| formula | case | method | remark | O 1s binding energy (referenced to the vacuum level of the adsorbate-free surface, calibrated to one measured line) [eV] | XPS chemical shift of O 1s from the substrate component [eV] | initial-state O 1s chemical shift referenced to the substrate signal [eV] | O 1s XPS shift due to final-state effects, measured from the substrate's own peak [eV] |
|---|---|---|---|---|---|---|---|
| a-SiO₂ (4.1 OH/nm²) | surface O atom (bonded to Si, and to Zr of the adsorbate; accepting 2 H bonds from O; 0.4 Å below the adsorbate-free surface's top heavy atom; one of 2 alike) beside reacted Zr(NMe2)4 (turned into C8H26N4Zr (with H2 from the slab, on O)), adsorbate coverage of 0.69 per nm² | r2SCAN ΔSCF on r2SCAN+rVV10 geometries | its lab check passed, but had no case like this; one small patch, and a learned potential made the glass; the surface is metastable, as it has a lower form; other products may be lower | 536.03 | -2.17 | -1.43 | -0.74 |